| compound | symmetry | system | method | remark | substitutional energy [eV] |
|---|---|---|---|---|---|
| PuPd$_5$Al$_2$ | C2/m | Sc on the Pu site, 1 in 4 | DFT-r2SCAN | doubtful: it includes the strain energy of another functional's geometry | -0.5 |